When a (110)-oriented surface of MnFe2B (I-4) (11.8 Å film) is calculated with DFT-r2SCAN, the WF is 4.0 eV. We ran HISS on a slab model of the (001) surface of MgCu4P2 (about 9 Å thick (on the ordered crystal's own axes), with Cd for the outermost Mg) and found that its WF is 5.1 eV. When the (11-20) surface of PdAg (P-6m2) (4.2 Å film) is calculated with DFT-r2SCAN, the WF is 4.4 eV. When a (100)-oriented surface of ZrAu3 (Pmmn) (9.6 Å film) is calculated with DFT-HSE06, the WF is 4.6 eV. We ran BLYP on a (001)-oriented surface of CaLaSi2 (Cmcm) (16.4 Å film) and found that its WF is 3.0 eV. We ran DFT-PBEsol on a slab model of the (110) surface of ordered SrMg0.5Zn0.5 (about 14 Å thick (on the ordered crystal's own axes), with Ag for the outermost Zn) and found that its WF is 2.7 eV. When a (10-10)-oriented surface of AuInBi (P63mc) (7.8 Å film) is calculated with DFT (LDA) (remark: doubtful), the WF is 4.2 eV. When the (110) surface of BaLa3 (P4/mmm) (13.1 Å film) is calculated with DFT-HSE06, the WF is 2.5 eV. When a two-dimensional crystal of Ta4WSe10 (Cm) (2 layers) is calculated with rVV10, the WF is 5.4 eV. We ran DFT-PBEsol on a (110)-oriented surface of ordered Hf0.75Zr0.25C (P4/mmm) (4.6 Å film) and found that its WF is 3.1 eV. When a (311)-oriented surface of Ni2B (Fm-3m) (8.7 Å film) is calculated with vdW-DF2, the WF is 4.6 eV. We ran DFT-HSE06 on a (100)-oriented surface of ScNi2Ge2 (I4/mmm) (7.7 Å film) and found that its WF is 4.4 eV.